Computed values

Cs3SnF5 (Amm2) was studied in r²SCAN, where its average volume per atom equals 25.9 Å³/atom. Within r²SCAN+U, Co2Sc3F15 (Pm) is found to have a net magnetic moment μ of 0.00 μB per atom.